Crystal & Space group & System & Theory & Result & expt. \\
\hline
8H-silicon carbide & P6$_{3}$mc & - & HISS & HISS-predicted energy gap 3.70 eV; theoretical smallest vertical gap relative to the band gap E$_{g}$, both from HISS 1.37 eV & band gap 2.86 eV (8H, indirect, exciton gap) \\
tetragonal MgLi$_{2}$SiTe$_{4}$ & I-4 & (103) surface & r2SCAN+rVV10 & surface formation energy 0.50 J m⁻² & - \\
pyrochlore scandium disilicate & - & - & HSE06 & magnetic moment per atom 0.00 Bohr magnetons per atom & - \\
monoclinic MoCrO$_{6}$ & P2$_{1}$/c & - & r2SCAN+rVV10 & cell volume per atom 13.2 Å³/atom & - \\
trigonal Cs$_{5}$F$_{4}$ & P-3m1 & - & r2SCAN & cell volume per atom 33.4 Å³/atom & - \\
tetragonal Zn$_{3}$Ge$_{7}$P$_{6}$ & P-4m2 & - & r2SCAN & ΔE$_{f}$ -0.18 eV per atom & - \\
tetragonal PdMgBa & P4/nmm & (001) surface & PBEsol & surface formation energy 0.26 J m⁻² & - \\
tetragonal IrNiTbAs$_{2}$ & P4/nmm & - & r2SCAN & cell volume per atom 16.6 Å³/atom & - \\
Ti3BeGe4Sb2 & P4/nmm & (001) surface, slab: large & learned potential, on a structure that it relaxed and DFT didn't & MLIP adsorption energy of O (MLIP-relaxed structure, no DFT relaxation) 0.18 eV; MLIP adsorption energy of F (MLIP-relaxed structure, no DFT relaxation) -0.10 eV; oxygen adsorption energy minus fluorine adsorption energy from a machine-learning force field (MLFF), on an MLFF-optimised structure not optimised by DFT 0.28 eV & - \\
trigonal Ti$_{15}$BaC$_{12}$O$_{6}$ & P-31m & - & r2SCAN & cell volume per atom 11.5 Å³/atom & - \\
hexagonal Sn$_{2}$Ti$_{5}$B$_{8}$ & P-6m2 & - & r2SCAN & mass per unit volume 5.66 g/cc; formation energy ΔE$_{cp}$ relative to the most competing phases 41 meV/atom; E$_{coh}$ 6.20 eV per atom; total density of states (TDOS) at E$_{F}$ 0.18 per eV per atom & - \\
CsTiNb2W8Si22N44 & Pm & (010) surface & r2SCAN & workfunction 3.36 eV & - \\